Computed values

dried amorphous SiO2 surface with strained, exposed Si and a free OH density of 1.4 nm⁻², surface O atom (bonded to Cl of the adsorbate; 1.3 Å above the adsorbate-free surface's top heavy atom) beside reacted ClF3 (split into ClFO (with O from the slab, with no bond to the surface) and 2 × F (on Si)), coverage = 0.69/nm2 by HSE06 ΔSCF on r2SCAN+rVV10 geometries (remark: its lab check passed, but had no case like this; one small patch, and a learned potential made the glass; the surface is metastable, as it has a lower form; other products may be lower; less sure, as electrons probably drifted into a level that the hole pulls down) => O 1s core-level binding energy (CLBE, from the surface's pre-adsorption vacuum level, aligned to one measured peak) 539.77 eV, ΔEB(O 1s) relative to the substrate line 1.61 eV